At the BEEF-vdW level, an Au-on-Ni substitution (Au_Ni) in Sn₂NiCu₂Ag₃ (P-4m2) (site fraction 1/4) (remark: doubtful: it includes the strain energy of another functional's geometry) shows a substitution energy of -0.26 eV.

According to MACE-MPA-0 (machine-learned potential), a B-on-C substitution (B_C) (next to 1 Hf and 5 Ti) in Ti₃Hf₂C₄ (C2/m) (site fraction 1/12) has a substitution energy of 1.31 eV.

At the SevenNet-l3i5 (machine-learned potential) level, a Co-on-Pt substitution (Co_Pt) (site 1 of 3) in Pt₄HfSr₂Ge₃ (C222) (site fraction 1/12) shows a substitution energy of 0.79 eV.

According to OFR2, a Hf-on-Zr substitution (Hf_Zr) in VTi₂Zr₂N₅ (R-3m) (site fraction 1/8) (remark: doubtful: it includes the strain energy of another functional's geometry) has a substitution energy of -0.19 eV.

According to PET-OMAD-S (machine-learned potential), a S-on-Te substitution (S_Te) in Bi₂O₂Te (bismuth oxytelluride) (I4/mmm) (site fraction 1/5) has a substitution energy of -0.14 eV.

According to SevenNet-0 (machine-learned potential), a Fe-on-Ti substitution (Fe_Ti) (site 2 of 2) in D024 Pt₃Ti (P6₃/mmc) (site fraction 1/8) has a substitution energy of 3.00 eV.

At the r2SCAN level, a F-on-N substitution (F_N) (next to 6 V) in V₂Ti₂ZrN₅ (R-3m) (site fraction 1/20) (remark: doubtful: the cells may be in different spin or electronic states, so their differences needn't come from the stated change) shows a substitution energy of -2.67 eV.

At the PET-OMAD-S (machine-learned potential) level, a N-on-P substitution (N_P) (site 1 of 5) in AlGa₅P₅As (P3m1) (site fraction 1/15) shows a substitution energy of 0.71 eV.

At the r2SCAN+SOC level, Ag substituting for Au (7-fold site) in Au4Sn2Sb (P21/m) (1 in 16) (remark: doubtful: it includes the strain energy of another functional's geometry) shows a substitution energy of 0.41 eV.

According to PET-OMAD-S (machine-learned potential), Cd substituting for Ag (site 3 of 6) in Ag2Cu (P3m1) (1 in 24) has a substitution energy of -0.17 eV.

According to r2SCAN, a Ti-on-vanadium substitution (Ti_V) in scheelite scandium orthovanadate (site fraction 1/8) has a substitution energy of 0.55 eV.

According to HSE06, a Bi-on-Se substitution (Bi_Se) (4-fold site) in NaSe₂ (disodium tetraselenide) (I-42d) (site fraction 1/32) (remark: doubtful: it includes the strain energy of another functional's geometry) has a substitution energy of 1.26 eV.

At the HSE06 level, a P-on-Cu substitution (P_Cu) in chalcopyrite copper aluminium disulphide (site fraction 1/8) (remark: doubtful: it includes the strain energy of another functional's geometry) shows a substitution energy of 3.57 eV.

According to LDA, a Ta-on-Sn substitution (Ta_Sn) (next to 4 S and 2 Se) in Sn₃Nb₂S₆Se₄ (P1) (site fraction 1/6) (remark: doubtful: it includes the strain energy of another functional's geometry) has a substitution energy of -1.63 eV.

At the LDA level, a Ga-on-Ge substitution (Ga_Ge) in PbLi₂GeCl₆ (R3) (site fraction 1/4) (remark: doubtful: it includes the strain energy of another functional's geometry) shows a substitution energy of 0.45 eV.

At the r2SCAN level, a Si-on-Ge substitution (Si_Ge) in V₇Ge (Pm-3) (site fraction 1/4) shows a substitution energy of -0.41 eV.

According to LDA, an Al-on-Sn substitution (Al_Sn) (next to 2 Si and 2 Sn) in Sn₄Ge₃Si₉ (Pm) (site fraction 1/8) (remark: doubtful: it includes the strain energy of another functional's geometry) has a substitution energy of 0.08 eV.

At the LDA level, a Mg-on-Ag substitution (Mg_Ag) in AgRuLa₂C (P4/mmm) (site fraction 1/6) (remark: doubtful: it includes the strain energy of another functional's geometry) shows a substitution energy of 0.30 eV.

At the r2SCAN+D3(BJ) level, a Cu-on-Zn substitution (Cu_Zn) (5-fold site) in Zn₃Pt₄ScSr₂ (C222) (site fraction 1/9) (remark: doubtful: it includes the strain energy of another functional's geometry) shows a substitution energy of 0.79 eV.

According to r2SCAN, a Zn-on-Nb substitution (Zn_Nb) in A15 InNb₃ (site fraction 1/24) has a substitution energy of -0.02 eV.

At the HSE06 level, a Sn-on-Ti substitution (Sn_Ti) in Ti₂ZrN (Cmmm) (site fraction 1/18) shows a substitution energy of 2.20 eV.

At the PBEsol level, a Hf-on-Zr substitution (Hf_Zr) in Ir₅ZrP (P4/mmm) (site fraction 1/4) shows a substitution energy of -0.25 eV.

At the LDA level, Cl substituting for O (site 1 of 6) in KNaNb2O6 (Pm) (1 in 24) (remark: doubtful: it includes the strain energy of another functional's geometry) shows a substitution energy of 2.32 eV.

At the r2SCAN level, an As-on-Sn substitution (As_Sn) in Sn₂Zn₃Pt₂ (P6₃/mmc) (site fraction 1/12) shows a substitution energy of 0.50 eV.

At the r2SCAN+SOC level, a Ti-on-vanadium substitution (Ti_V) (site 2 of 3) in AlV₅ (C2/m) (site fraction 1/20) (remark: doubtful: it includes the strain energy of another functional's geometry) shows a substitution energy of 0.11 eV.

According to optPBE-vdW, Ti substituting for Ta (site 1 of 2) in 4Hc-TaSe2 (P63mc) (1 in 16) (remark: doubtful: it includes the strain energy of another functional's geometry) has a substitution energy of -0.66 eV.

At the MACE-MPA-0+D3(BJ) (machine-learned potential) level, a Te-on-Se substitution (Te_Se) in Sn₃TiS₆Se₂ (R-3m) (site fraction 1/4) shows a substitution energy of 0.58 eV.

At the r2SCAN+SOC level, Na substituting for Nb (site 1 of 3) in 4H-NbSe2 (P-6m2) (1 in 16) (remark: doubtful: it includes the strain energy of another functional's geometry) shows a substitution energy of 2.83 eV.

At the PET-OMat-S (machine-learned potential) level, a Pt-on-Fe substitution (Pt_Fe) in Ni₅Fe (Amm2) (site fraction 1/6) shows a substitution energy of 0.03 eV.

At the r2SCAN+rVV10 level, a Cs-on-K substitution (Cs_K) in K₂H₂FeOF₅ (C2/c) (site fraction 1/8) shows a substitution energy of 0.07 eV.

At the PBEsol level, a Mg-on-In substitution (Mg_In) (site 2 of 3) in AlIn₅P₆ (Pmm2) (site fraction 1/10) shows a substitution energy of 0.22 eV.

At the r2SCAN level, a Hf-on-Ti substitution (Hf_Ti) in Al₂NiRu₂Ti (P4mm) (site fraction 1/4) shows a substitution energy of 0.36 eV.